{"formula": "VNb2TaO8", "sg": "Imm2", "case": "(010) surface, 10.2 Å film", "xc": "r²SCAN", "remark": "not the ground state", "calculated VBM–CBM gap [eV]": 0.00}
{"formula": "trigonal VSn₂Se₆", "sg": "P3̄1m", "case": "sheet, 2 layers", "xc": "LDA", "calculated VBM–CBM gap [eV]": 0.00}